Crystal; System; Method; Remark; Result
amorphous As10Se60S30; -; DFT-r2SCAN; a learned potential made the glass; low-frequency dielectric constant 7.633
amorphous Co82Zr7Fe5B6; -; DFT-r2SCAN; "a learned potential made the glass; some cells are partly ordered"; density ρ 8.44 g/cc
amorphous 72.6TiO2·27.4Nb2O5; -; r²SCAN+rVV10; a learned potential made the glass; "vibrational specific heat (harmonic, T = 500 K) 0.685 kJ/(kg K); vibrational specific heat (harmonic, T = 600 K) 0.711 kJ/(kg K)"
amorphous 76.5SiO2·12.3Na2O·11.1Li2O; -; r²SCAN+rVV10; "a learned potential made the glass; this method failed its lab check; its conductivities tend to be low"; Allen–Feldman thermal conductivity κAF at T = 600 K 1.02 W m-1 K-1
amorphous Sb40Se38S22; -; r²SCAN+rVV10; "a learned potential made the glass; its conductivities tend to be high"; "Cahill–Pohl κ_min at 300 K 0.26 W m-1 K-1; Cahill-Pohl minimum thermal conductivity at high temperature 0.27 W m-1 K-1; vL 2.26 km/s; transverse speed of sound 1.19 km/s"
amorphous Si0.68Al0.26B0.06O1.384N0.304; -; r²SCAN+rVV10; a learned potential made the glass; "average Born effective charge of Al 2.72 e; average Born effective charge of B 2.10 e; average Born effective charge of N -2.01 e; average Born effective charge of O -1.73 e; average Born effective charge of Si 3.18 e"
amorphous Ge24Te26Se50; -; r²SCAN+rVV10; a learned potential made the glass; density ρ 4.56 g/cc
amorphous 71Al2O3·29Na2O; -; r²SCAN+rVV10; a learned potential made the glass; "vibrational specific heat (harmonic, T = 100 K) 0.305 kJ/(kg K); vibrational specific heat (harmonic, T = 150 K) 0.482 kJ/(kg K); vibrational specific heat (harmonic, T = 200 K) 0.628 kJ/(kg K); vibrational specific heat (harmonic, T = 250 K) 0.744 kJ/(kg K); vibrational specific heat (harmonic, T = 300 K) 0.835 kJ/(kg K); vibrational specific heat (harmonic, T = 400 K) 0.961 kJ/(kg K)"
amorphous 30.1La2O3·49.6HfO2·20.3Al2O3; -; r²SCAN+rVV10; a learned potential made the glass; "optical dielectric constant 3.90; εs 21.3"
amorphous Nb2O5; interstitial O, mean over sites; DFT-r2SCAN; "the same calculation in HSE06 failed its lab check; a learned potential made the glass"; "charge-state transition level (+1/0) referenced to the VBM 0.90 eV; charge-state transition level (0/-1) referenced to the VBM 1.65 eV; charge-state transition level (-1/-2) referenced to the VBM 0.70 eV; charge-state transition level (0/-2) referenced to the VBM 1.17 eV"
amorphous Sn78In17Si5 oxide; -; r²SCAN+rVV10; a learned potential made the glass; density ρ 6.40 g/cc
amorphous Ge44Si22Se34; -; r²SCAN+rVV10; a learned potential made the glass; "optical dielectric constant 13.8; εs 19.7"
amorphous Si87Al13 oxynitride with 22% N; -; r²SCAN+rVV10; a learned potential made the glass; density ρ 2.52 g/cc
amorphous Si91B9 oxynitride with 71% N; -; r²SCAN+rVV10; a learned potential made the glass; "average Born effective charge of B 2.07 e; average Born effective charge of N -2.29 e; average Born effective charge of O -1.94 e; average Born effective charge of Si 3.27 e"
amorphous Hf84Zr16 oxide; -; r²SCAN+rVV10; a learned potential made the glass; "optical dielectric constant 4.46; εs 22.0"
amorphous Si69Ca31 oxynitride with 50% N; -; r²SCAN+rVV10; a learned potential made the glass; "optical dielectric constant 3.31; εs 9.36"
amorphous Ge26As17Sb13Se44; -; r²SCAN+rVV10; "a learned potential made the glass; its conductivities tend to be high"; "Cahill–Pohl κ_min at 300 K 0.32 W m-1 K-1; Cahill-Pohl minimum thermal conductivity at high temperature 0.32 W m-1 K-1; vL 2.56 km/s; transverse speed of sound 1.42 km/s"
amorphous 75SnO2·13.1Ga2O3·11.9Al2O3; -; r²SCAN+rVV10; a learned potential made the glass; "average Born effective charge of Al 2.95 e; average Born effective charge of Ga 3.06 e; average Born effective charge of O -2.03 e; average Born effective charge of Sn 4.08 e"
amorphous 80.2Ga2O3·19.8SnO2; -; r²SCAN with HSE06's shift; a learned potential made the glass; refractive index at a wavelength of 633 nm 1.919
amorphous 67.5ZnO·18.5Al2O3·13.9In2O3; -; r²SCAN with HSE06's shift; a learned potential made the glass; refractive index at a wavelength of 633 nm 1.943
amorphous As39Ge18Te28Se15; -; r²SCAN+rVV10; "a learned potential made the glass; this method failed its lab check; its conductivities tend to be low"; "Allen-Feldman thermal conductivity at 300 K 0.140 W m-1 K-1; coefficient of thermal diffusivity at 300 K 0.106 mm²/s"
amorphous Si0.38Sr0.31Mg0.22La0.09O1.28N0.096; -; DFT-r2SCAN; a learned potential made the glass; formation energy -3.009 eV per atom
amorphous Cu66Ni19P15; -; DFT-r2SCAN; a learned potential made the glass; "density ρ 8.186 g/cc; average coordination number Z 11.82; avg. bond length 2.522 Å; formation energy -0.063 eV per atom"
amorphous 46.6SiO2·22.7Al2O3·30.7CaO; -; r²SCAN+rVV10; "a learned potential made the glass; this method failed its lab check; its conductivities tend to be low"; Allen–Feldman thermal conductivity κAF at T = 600 K 1.13 W m-1 K-1
amorphous 66.7SiO2·14.8CaO·12.7ZnO·5.8B2O3; -; r²SCAN+rVV10; a learned potential made the glass; "vibrational specific heat (harmonic, T = 100 K) 0.279 kJ/(kg K); vibrational specific heat (harmonic, T = 150 K) 0.419 kJ/(kg K); vibrational specific heat (harmonic, T = 200 K) 0.532 kJ/(kg K); vibrational specific heat (harmonic, T = 250 K) 0.626 kJ/(kg K); vibrational specific heat (harmonic, T = 300 K) 0.703 kJ/(kg K); vibrational specific heat (harmonic, T = 400 K) 0.821 kJ/(kg K)"
amorphous Si0.62Al0.26Y0.12O1.678N0.088; -; DFT-HSE06; a learned potential made the glass; calculated band gap Eg including band-tail states 5.324 eV
amorphous As49Se51; -; r²SCAN+rVV10; a learned potential made the glass; "average Born effective charge of As 1.27 e; average Born effective charge of Se -1.22 e"
amorphous 47Al2O3·27Y2O3·26.1SiO2; -; r²SCAN+rVV10; "a learned potential made the glass; this method failed its lab check; its conductivities tend to be low"; "Allen–Feldman thermal conductivity κAF at T = 100 K 0.454 W m-1 K-1; Allen–Feldman thermal conductivity κAF at T = 150 K 0.656 W m-1 K-1; Allen–Feldman thermal conductivity κAF at T = 200 K 0.803 W m-1 K-1; Allen–Feldman thermal conductivity κAF at T = 250 K 0.908 W m-1 K-1; Allen–Feldman thermal conductivity κAF at T = 400 K 1.08 W m-1 K-1; Allen–Feldman thermal conductivity κAF at T = 500 K 1.14 W m-1 K-1"
amorphous Ge42Se58; -; r²SCAN+rVV10; a learned potential made the glass; "vibrational specific heat (harmonic, T = 100 K) 0.225 kJ/(kg K); vibrational specific heat (harmonic, T = 150 K) 0.270 kJ/(kg K); vibrational specific heat (harmonic, T = 200 K) 0.292 kJ/(kg K); vibrational specific heat (harmonic, T = 250 K) 0.303 kJ/(kg K); vibrational specific heat (harmonic, T = 300 K) 0.310 kJ/(kg K); vibrational specific heat (harmonic, T = 400 K) 0.317 kJ/(kg K)"
amorphous Si55Al45 oxynitride with 38% N; -; r²SCAN+rVV10; a learned potential made the glass; "average Born effective charge of Al 2.77 e; average Born effective charge of N -2.21 e; average Born effective charge of O -1.90 e; average Born effective charge of Si 3.20 e"
amorphous Fe54Ni18B10P18; -; DFT-r2SCAN; a learned potential made the glass; density ρ 7.14 g/cc
amorphous Al25Hf12.5O62.5; Al self-interstitial, mean over sites; DFT-HSE06; "this method failed its lab check; a learned potential made the glass"; "charge-state transition level (+3/+2) referenced to the VBM 4.42 eV; charge-state transition level (+3/+2) under the CBM 1.31 eV; charge-state transition level (+2/+1) referenced to the VBM 4.06 eV; charge-state transition level (+2/+1) under the CBM 1.67 eV; charge-state transition level (+3/+1) referenced to the VBM 4.24 eV; charge-state transition level (+3/+1) under the CBM 1.49 eV"